Simulation summary

When TaNb4Se2S2 in C2/m is calculated with DFT (r2SCAN), the main component V_zz of the EFG tensor at S is 2.06 ×10²¹ V/m², the S-site field-gradient asymmetry parameter is 0.32, the magnitude of C_Q(S) is 3.45 MHz and the highest NQR transition frequency for S is 1.76 MHz.
We ran DFT (r2SCAN) on monoclinic CrNa3Np2S6 in C2/m and found that its electron effective mass for density of states calculations is 2.0 m_0, its effective density of states in the conduction band at room temperature is 7e+19 per cm³, its ΔE to next CB (same spin) is 0.04 eV, its energy offset to the CBM of the other spin channel is 0.85 eV, its effective mass of holes is 2.4 m_0 and its m_h* (DOS) is 1.7 m_0.
We ran DFT (r2SCAN) on Ca7Rh2Au2 in Imm2 and found that its elastic stiffness constant C11 is 66.3 GPa, its elastic stiffness constant C12 is 37.9 GPa, its elastic stiffness constant C13 is 37.3 GPa, its elastic stiffness constant C22 is 62.6 GPa, its elastic stiffness constant C23 is 26.0 GPa and its elastic stiffness constant C33 is 63.1 GPa.
When Y3RuGe2 in Pnma is calculated with DFT (r2SCAN), the Y 4d projected DOS at the Fermi level (states/eV per Y atom) is 0.52, the Ru 4d projected DOS at the Fermi level (states/eV per Ru atom) is 0.84, the Ge 4s projected DOS at the Fermi level (states/eV per Ge atom) is 0.011 and the Ge 4p projected DOS at the Fermi level (states/eV per Ge atom) is 0.41.
We ran r2SCAN+U on CdCo2F6 in P-31m and found that its average atomic basin volume of cadmium from Bader analysis is 14.5 Å³, its average atomic basin volume of cobalt from Bader analysis is 9.2 Å³ and its average atomic basin volume of fluorine from Bader analysis is 13.7 Å³.
When triclinic C34H42Cl2N2 in P-1 is calculated with hybrid DFT (HSE06), the calculated direct gap E_g^dir is 4.70 eV and the calculated E_g (with SOC) is 4.70 eV.
When orthorhombic IrRhSi4Y2 in Amm2 is calculated with DFT (r2SCAN), the absorptive part of the interband relative permittivity at 0.5 eV is 46, the absorptive part of the interband relative permittivity at 0.75 eV is 34, the absorptive part of the interband relative permittivity at 1 eV is 25, the absorptive part of the interband relative permittivity at 1.25 eV is 18, the absorptive part of the interband relative permittivity at 1.5 eV is 15 and the absorptive part of the interband relative permittivity at 2 eV is 13.
We ran DFT (r2SCAN) on orthorhombic In2NiSc2Sn4 in Cmmm and found that its average atomic basin volume of scandium from Bader analysis is 13.1 Å³, its average atomic basin volume of nickel from Bader analysis is 15.2 Å³, its average atomic basin volume of indium from Bader analysis is 22.6 Å³ and its average atomic basin volume of tin from Bader analysis is 28.3 Å³.
We ran r2SCAN+rVV10 on triclinic C8H8O4F2 in P-1 and found that its formation energy relative to the convex hull is 305 meV per atom, its E_coh is 4.81 eV/atom and its crystallographic density D_x is 1.74 g/cm3.
When monoclinic Cu2MnRb2Te4 in C2/m is calculated with r2SCAN+rVV10, the main component V_zz of the EFG tensor at Rb is 3.53 ×10²¹ V/m², the Rb-site field-gradient asymmetry parameter is 1, the magnitude of C_Q(Rb) is 11.4 MHz, the highest NQR transition frequency for Rb is 6.58 MHz, the main component V_zz of the EFG tensor at Cu is 1.58 ×10²¹ V/m² and the Cu-site field-gradient asymmetry parameter is 0.39.
We ran r2SCAN + spin-orbit coupling on CsKIn2Cl4 in P2/m and found that its band gap E_g including spin-orbit coupling (r2SCAN) is 2.60 eV.
We ran DFT (r2SCAN) on orthorhombic Ga3Hf4Mn in Pmm2 and found that its (ρλ)_max (worst transport axis) is 171 ×10⁻¹⁶ Ω m².